Computed values

Formula, Space group, Case, Functional, Result
Mo7Si3, "I-4m2, #119", -, DFT-r2SCAN, density 8.71 g/cm^3; decomposition energy (negative if stable) 89 meV atom⁻¹; cohesive energy Ec 5.61 eV atom⁻¹; total DOS at the Fermi energy 0.46 per eV per atom
MoGa2BaS6, "P6_3/mcm, #193", -, DFT-r2SCAN, density 3.78 g/cm^3; decomposition energy (negative if stable) 270 meV atom⁻¹; cohesive energy Ec 4.11 eV atom⁻¹; total DOS at the Fermi energy 0.12 per eV per atom
SnVNbTi, "P4/nmm, #129", -, DFT-r2SCAN, density 7.43 g/cm^3; decomposition energy (negative if stable) 47 meV atom⁻¹; cohesive energy Ec 5.02 eV atom⁻¹; total DOS at the Fermi energy 0.06 per eV per atom
LaMnCo8Si4, I4/mcm, -, DFT-r2SCAN, density 7.29 g/cm^3; decomposition energy (negative if stable) 73 meV atom⁻¹; cohesive energy Ec 4.92 eV atom⁻¹; total DOS at the Fermi energy 0.33 per eV per atom
CaSeO3, R3c, -, r²SCAN+U, density 3.79 g/cm^3
Ni8Sn, I4/mmm, -, DFT-r2SCAN, density 9.47 g/cm^3; decomposition energy (negative if stable) 54 meV atom⁻¹; cohesive energy Ec 4.50 eV atom⁻¹; total DOS at the Fermi energy 1.03 per eV per atom
Zn2MnHf, "P2_1/m, #11", nonmagnetic calculation, DFT-r2SCAN, density 10.29 g/cm^3; cohesive energy Ec 3.24 eV atom⁻¹; total DOS at the Fermi energy 0.541 per eV per atom
In2ZnGeN4, "Pna2_1, #33", -, DFT-r2SCAN, density 6.59 g/cm^3; decomposition energy (negative if stable) 34 meV atom⁻¹; cohesive energy Ec 3.85 eV atom⁻¹
RhCu2SrN3, "Pm, #6", -, DFT-r2SCAN, density 5.15 g/cm^3; decomposition energy (negative if stable) 159 meV atom⁻¹; cohesive energy Ec 4.33 eV atom⁻¹; total DOS at the Fermi energy 0.25 per eV per atom
LaV2Ag, Pmma, -, DFT-r2SCAN, density 6.80 g/cm^3; decomposition energy (negative if stable) 52 meV atom⁻¹; cohesive energy Ec 4.12 eV atom⁻¹; total DOS at the Fermi energy 1.01 per eV per atom
Al2NbO5, Pnnm, -, DFT-r2SCAN, density 3.86 g/cm^3; decomposition energy (negative if stable) 79 meV atom⁻¹; cohesive energy Ec 6.51 eV atom⁻¹
ScLaSr2O5, "Ccce, #68", nonmagnetic calculation, DFT-r2SCAN, density 4.98 g/cm^3; cohesive energy Ec 6.19 eV atom⁻¹
In2Pd5Ni, "P4/mmm, #123", -, DFT-r2SCAN, density 10.96 g/cm^3; decomposition energy (negative if stable) 40 meV atom⁻¹; cohesive energy Ec 4.17 eV atom⁻¹; total DOS at the Fermi energy 0.42 per eV per atom
Zr2Y2O2N2I3F, "Pmmn, #59", -, r²SCAN+rVV10, density 5.33 g/cm^3; decomposition energy (negative if stable) 25 meV atom⁻¹; cohesive energy Ec 6.08 eV atom⁻¹
Mg4NiMn3O8, C2/m, -, r²SCAN+U, density 4.70 g/cm^3; decomposition energy (negative if stable) 23 meV atom⁻¹
Cr5B, "I-4m2, #119", -, DFT-r2SCAN, density 6.63 g/cm^3; decomposition energy (negative if stable) 9 meV atom⁻¹; cohesive energy Ec 4.07 eV atom⁻¹; total DOS at the Fermi energy 0.27 per eV per atom
SnZnSbAs, "R3m, #160", -, r²SCAN+rVV10, density 5.62 g/cm^3; decomposition energy (negative if stable) 87 meV atom⁻¹; cohesive energy Ec 2.83 eV atom⁻¹; total DOS at the Fermi energy 0.19 per eV per atom
AlPtHf2, "Amm2, #38", -, DFT-r2SCAN, density 12.81 g/cm^3; cohesive energy Ec 6.27 eV atom⁻¹; total DOS at the Fermi energy 0.782 per eV per atom
TcFeLaSrO6, "P4/mmm, #123", -, r²SCAN+U, density 6.40 g/cm^3; decomposition energy (negative if stable) 33 meV atom⁻¹
Sc2TiSi, P4/nmm, -, DFT-r2SCAN, density 3.40 g/cm^3; decomposition energy (negative if stable) 51 meV atom⁻¹; cohesive energy Ec 4.86 eV atom⁻¹; total DOS at the Fermi energy 0.84 per eV per atom
ScNbO3, Pca21, -, DFT-r2SCAN, density 5.39 g/cm^3; decomposition energy (negative if stable) 11 meV atom⁻¹; cohesive energy Ec 7.04 eV atom⁻¹
P3O7, "Pnma, #62", -, r²SCAN+rVV10, density 2.83 g/cm^3; decomposition energy (negative if stable) 29 meV atom⁻¹; cohesive energy Ec 5.15 eV atom⁻¹
Ta3YN6, "P2_1/c, #14", -, DFT-r2SCAN, density 9.67 g/cm^3; decomposition energy (negative if stable) 11 meV atom⁻¹; cohesive energy Ec 7.10 eV atom⁻¹
Ni3YLa6Ca2N9, "C2/m, #12", -, DFT-r2SCAN, density 6.14 g/cm^3; decomposition energy (negative if stable) 33 meV atom⁻¹; cohesive energy Ec 5.49 eV atom⁻¹; total DOS at the Fermi energy 0.30 per eV per atom
SnCu4Te4, "R3m, #160", -, r²SCAN+rVV10, density 6.44 g/cm^3; decomposition energy (negative if stable) 57 meV atom⁻¹; cohesive energy Ec 3.41 eV atom⁻¹; total DOS at the Fermi energy 0.13 per eV per atom
AlHfC, "P3, #143", -, DFT-r2SCAN, density 8.74 g/cm^3; decomposition energy (negative if stable) 93 meV atom⁻¹; cohesive energy Ec 6.51 eV atom⁻¹; total DOS at the Fermi energy 0.21 per eV per atom
V14Mo31N48, P-31m, -, DFT-r2SCAN, density 8.05 g/cm^3; decomposition energy (negative if stable) 18 meV atom⁻¹; cohesive energy Ec 5.84 eV atom⁻¹; total DOS at the Fermi energy 0.23 per eV per atom
AlFeRh2, "P4/mmm, #123", -, DFT-r2SCAN, density 9.01 g/cm^3; decomposition energy (negative if stable) 22 meV atom⁻¹; cohesive energy Ec 5.49 eV atom⁻¹; total DOS at the Fermi energy 0.38 per eV per atom
Ni3SiO5, "R-3m, #166", -, r²SCAN+U, density 5.59 g/cm^3; decomposition energy (negative if stable) 0 meV atom⁻¹
Y2SbO5, "C2, #5", -, r²SCAN+rVV10, density 5.80 g/cm^3; decomposition energy (negative if stable) 186 meV atom⁻¹; cohesive energy Ec 6.17 eV atom⁻¹
Al8Fe4Dy, "I4/mmm, #139", -, DFT-r2SCAN, density 5.29 g/cm^3; decomposition energy (negative if stable) -28 meV atom⁻¹; total DOS at the Fermi energy 0.47 per eV per atom
Mg5B4, "P-3m1, #164", -, DFT-r2SCAN, density 2.23 g/cm^3; decomposition energy (negative if stable) 10 meV atom⁻¹; cohesive energy Ec 3.81 eV atom⁻¹; total DOS at the Fermi energy 0.23 per eV per atom